Within r2SCAN+rVV10, a neutral Cd vacancy in MgCd4S5 (I-4) (Cd-rich) is found to have a defect formation enthalpy ΔHf of 4.42 eV.
anglesite (plumbous sulfate) was studied in r²SCAN, where its volume equals 13.3 Å³/atom.
Within r²SCAN, hexagonal Np2Ir3Ge (No. 194) is found to have a largest atomic magnetic moment of 3.34 μB, a Js of 0.00 T, an absolute spin polarisation at the Fermi level of 0.00 % and an energy by which FM order is favored over the best competing order of -43 meV per magnetic atom.
trigonal barium metaantimonate (No. 162) was studied in a search for hops corrected in HSE06 (with a learned potential, which alone relaxed some or all structures), where its HSE06 diffusion barrier for interstitial copper along the most favourable path equals 0.501 eV.
Within r²SCAN, tetragonal DyPd2Si2 (No. 139) is found to have a modulus of elasticity in shear of 59 GPa and a Young's modulus E of 157 GPa.
Within r²SCAN, rhombohedral Sc2MgC (No. 166) is found to have a largest atomic magnetic moment of 0.10 μB, a Js of 0.00 T, an absolute spin polarisation at the Fermi level of 0.00 % and an energy by which FM order is favored over the best competing order of -13.2 meV per magnetic atom.
Within r2SCAN+rVV10, the hexagonal HfSe(11-22) surface (No. 187) is found to have a workfunction of 3.25 eV.
tetragonal TcBe16Sn8Ge7As32 (No. 81) was studied in r²SCAN, where its volume equals 21.0 Å³/atom.
triclinic Sc7CrW12O48 (No. 1) was studied in r²SCAN, where its formation energy from the elements equals -2.73 eV/atom.
Within DD-r2SCANH with spin-orbit coupling, Mg6HfO8 (Fm-3m) is found to have a bandgap difference (lowest direct − fundamental, DD-r2SCANH) of 0.01 eV.
Within DFT-LDA, orthorhombic MnAl6 (No. 63) is found to have a volume of 14.6 Å³/atom.
the orthorhombic TmRuZn(1 1 0) surface (No. 74) was studied in r²SCAN, where its surface energy equals 1.60 J m⁻².
the hexagonal La5CuBi3(10-10) surface (No. 193) was studied in GGA-PBEsol, where its workfunction equals 3.54 eV.
the monoclinic Mn8Ni9Al18Bi(1 1 1) surface (No. 12) was studied in r²SCAN, where its surface energy equals 1.32 J m⁻².
orthorhombic Al2SeO6 (No. 58) was studied in r²SCAN, where its modulus of elasticity in shear equals 119 GPa and its Young's modulus E equals 291 GPa.
orthorhombic Sr2SnS4 (No. 40) was studied in r²SCAN, where its energy separation to the next conduction band at the CBM equals 0.46 eV, its closest approach in energy of the top valence band to the next lower band around the VBM equals 0.00 eV, its minimum eigenvalue of the hole effective-mass tensor equals 1.59 m₀, its largest principal effective mass of holes equals 2.96 m₀, its abs(Ev↑ − Ev↓) equals 0.00 eV and its splitting between the top two valence bands at the VBM equals 0.13 eV.
Within the study of adsorption in HSE06+D4 (starting from r2SCAN's structures), the 1T-zirconium disulphide(0001) surface (slab: large) is found to have an energy change on nitrogen adsorption using the HSE06 hybrid functional with Grimme's D4 dispersion of 1.71 eV.
Within HSE06 with spin-orbit coupling where it matters, over all directions, orthorhombic barium metatantalate (No. 55) is found to have an effective mass of electrons of 1.59 m₀.
monoclinic Co23Rh24AuAs24 (No. 6) was studied in r²SCAN, where its ρ equals 10.27 g/cm^3, its energy relative to the most stable decomposition products equals 137 meV atom⁻¹, its cohesive energy per atom equals 4.55 eV/atom and its DOS at EF equals 0.53 per eV per atom.
tetragonal BaNdMn2O5 (No. 123) was studied in r²SCAN, where its Young's modulus E equals 197 GPa.
cubic KU2O6 (No. 225) was studied in r²SCAN, where its volume expansion upon Li insertion equals 1.7 %, its average Li intercalation voltage equals 2.42 V, its mean binding energy of lithium atoms in the host's interstices equals 2.42 eV, its inserted Li per f.u. equals 1 and its decomposition energy after filling with lithium (negative if stable) equals 61 meV atom⁻¹.
Within r²SCAN, tetragonal NaMg4Pd5 (No. 123) is found to have a magnetization M of 0.00 μB per atom.
Zn2Sn3O8 (P63mc) was studied in HSE, where its minimum vertical separation between the two lowest conduction bands near the CBM (HSE06, up to 5 eV) equals 2.02 eV.
Within r2SCAN+rVV10, TiSb3C8N8H20F24 (P1) is found to have a ρ of 2.69 g/cm^3, an energy relative to the most stable decomposition products of 205 meV atom⁻¹ and a cohesive energy per atom of 4.14 eV/atom.